Calculations on β-dirubidium oxalate with r²SCAN yield a heat of formation of -1.67 eV atom⁻¹.
With r²SCAN, we obtain for CdAl2ThO6 (space group R32) a heat of formation of -3.09 eV atom⁻¹.
Calculations on Cu2WO4 (space group Fmm2, orthorhombic) with r²SCANh yield a heat of formation of -1.51 eV atom⁻¹.
With r²SCAN, we obtain for HfMnPd2 (space group Fm-3m) a heat of formation of -0.59 eV atom⁻¹.
Calculations on NaSc(CN2)2 (space group Pbcn, orthorhombic) with r²SCAN yield a heat of formation of -0.84 eV atom⁻¹.
Calculations on LiLu4RhSi4 (space group P21/m, monoclinic) with r²SCAN yield a heat of formation of -0.84 eV atom⁻¹.
With GGA-PBE, we obtain for NiMnTeO6 (space group P312, trigonal) a heat of formation of -1.09 eV atom⁻¹.
With r²SCAN, we obtain for SrEuCu4O4 (space group I-4m2, tetragonal) a heat of formation of -1.51 eV atom⁻¹.
With r²SCAN, we obtain for Li4Mn2(CN2)N2 (space group I4/mmm) a heat of formation of -0.64 eV atom⁻¹.
With r²SCAN, we obtain for GdMg8Ag (space group P21/m, monoclinic) a heat of formation of -0.04 eV atom⁻¹.
With HSEsol, we obtain for Ba3Ge7S17 (space group P1, triclinic) a heat of formation of -0.85 eV atom⁻¹.
Calculations on Na2PoI6 (space group P-31m, trigonal) with r²SCAN+rVV10 yield a heat of formation of -0.72 eV atom⁻¹.
Calculations on CoFeO3(OH) (space group C2/m, monoclinic) with r²SCAN+rVV10 yield a heat of formation of -1.28 eV atom⁻¹.
Calculations on NaFeIO6 (space group C2, monoclinic) with r²SCAN+U yield a heat of formation of -1.00 eV atom⁻¹.
With r²SCAN, we obtain for MnNiRhSn (space group F-43m, cubic) a heat of formation of -0.37 eV atom⁻¹.
With r²SCAN+U, we obtain for Cs4NiOF4 (space group I4/mmm) a heat of formation of -2.40 eV atom⁻¹.
Calculations on Y2Mo2O7 (space group Fd-3m, cubic) with r²SCAN yield a heat of formation of -2.90 eV atom⁻¹.
With r²SCAN, we obtain for Nb7N12 (space group P-6, hexagonal) a heat of formation of -0.85 eV atom⁻¹.
Calculations on magnesium indium telluride (space group R-3m, rhombohedral) with r²SCAN+rVV10 yield a heat of formation of -0.60 eV atom⁻¹.
With r²SCAN, we obtain for Ru2BP (space group Pmn21) a heat of formation of -0.28 eV atom⁻¹.
Calculations on CdTlAs (space group P4/nmm, tetragonal) with r²SCAN+rVV10 yield a heat of formation of -0.10 eV atom⁻¹.
With r²SCAN+U, we obtain for CuNiF4 (space group Cmmm) a heat of formation of -2.04 eV atom⁻¹.
Calculations on LiAlMo4O8 (space group F-43m, cubic) with r²SCAN+U yield a heat of formation of -1.96 eV atom⁻¹.
Calculations on CrSbO4 (space group I41md) with r²SCAN+U yield a heat of formation of -2.00 eV atom⁻¹.
With r²SCAN+U, we obtain for NiMnF4 (space group C2/m) a heat of formation of -2.51 eV atom⁻¹.
Calculations on MnVSe2 (space group P-3m1, trigonal) with r²SCAN yield a heat of formation of -0.98 eV atom⁻¹.
Calculations on NaMn2PO (space group P4mm, tetragonal) with r²SCAN yield a heat of formation of -1.08 eV atom⁻¹.
Calculations on tin(IV) hydride (space group I-43m, cubic) with rev-vdW-DF2 yield a heat of formation of 0.27 eV atom⁻¹.
With r²SCAN, we obtain for FeCo4Ge3 (space group Im-3m) a heat of formation of -0.06 eV atom⁻¹.
Calculations on CuGaCl4 (space group P-42c, tetragonal) with GGA-PBE yield a heat of formation of -0.95 eV atom⁻¹.
With r²SCAN, we obtain for La2N (space group R-3m, rhombohedral) a heat of formation of -1.01 eV atom⁻¹.
With r²SCAN, we obtain for double perovskite Gd2ZnTiO6 a heat of formation of -3.24 eV atom⁻¹.